DFT results

## BaNi4In (space group F-43m), (100) surface
r2SCAN results
E_surf: 0.59 J/m²

## BSc₃Te(310) surface (space group Pm3̄m, no. 221)
r2SCAN+rVV10 results
E_surf: 1.29 J/m²

## CsCl-type InLa(211) surface
r2SCAN+rVV10 results
E_surf: 1.03 J/m²

## Al₃C₃Sc(101̄0) surface (space group P6₃/mmc, no. 194)
r2SCAN results
E_surf: 2.53 J/m²

## AlLa₃Mg₃Ni₂(101̄2) surface (space group P6̄2m, no. 189), spin-unpolarized
r2SCAN results
E_surf: 0.88 J/m²

## GePPd(013) surface (space group Pbca, no. 61)
r2SCAN+rVV10 results
E_surf: 1.27 J/m²

## AlCa₆O₂Sb(110) surface (space group P4/mmm, no. 123)
r2SCAN results
E_surf: 0.84 J/m²

## H₂NaPd₃(101̄0) surface (space group P3̄m1, no. 164)
r2SCAN+rVV10 results
remark: perhaps lowered by a distortion
E_surf: 0.75 J/m²

## W (space group Im-3m), (321) surface
PBE results
E_surf: 3.50 J/m²
experiment: W (Im-3m): mean surface energy 2.8 J/m² (crystal-vapor)

## InIr₂P₂(001) surface (space group I4/mmm, no. 139), another cut of the same face
r2SCAN+rVV10 results
E_surf: 0.39 J/m²

## CsPb₅Pd₃(0001) surface (space group P6/mmm, no. 191)
r2SCAN+rVV10 results
E_surf: 0.33 J/m²

## AgS₆TaTi₂(21̄1̄1) surface (space group P3̄1m, no. 162)
r2SCAN+rVV10 results
E_surf: 0.60 J/m²

## CuSe (space group P-6m2), (0001) surface
r2SCAN results
E_surf: 0.34 J/m²

## HfMg₂O₁₁Ta₆(011̄1) surface (space group P3̄m1, no. 164)
r2SCAN results
E_surf: 1.61 J/m²

## Cl₂Hg(0001) surface (space group P3̄m1, no. 164)
rev-vdW-DF2 results
E_surf: 0.10 J/m²

## GaLa₃(100) surface (space group Pm3̄m, no. 221)
PBE results
E_surf: 0.75 J/m²